Calculated properties

formula & space group & system & method & formation energy [eV per atom] & measured \\
\hline
monoclinic ZnMgGe$_{2}$As$_{4}$ & Pc, #7 & - & SG4 & -0.12 & - \\
hexagonal gallium(II) sulfide (GaS) & P6$_{3}$/mmc, #194 & NiAs-type starting geometry & rev-vdW-DF2 & -0.48 & GaS (hexagonal, P63/mmc): formation enthalpy = -209.2 kJ/mol (298 K) \\
monoclinic HfLaSr$_{2}$O$_{6}$ & C2/m, #12 & - & DFT-PBEsol & -3.01 & - \\
CaYZn4 & Immm & - & vdW-DF3-opt2 & -0.37 & - \\